Calculated properties

Ni-site W at the (011) twin boundary in NiSi (MnP structure type), solute swapped for a Ni atom 3.1 Å from the plane of the boundary, one per 0.66 nm² of boundary area by DFT-r2SCAN (remark: not checked against measurements) → energy of the segregated solute minus that of the solute on a substitutional site in bulk NiSi 0.10 eV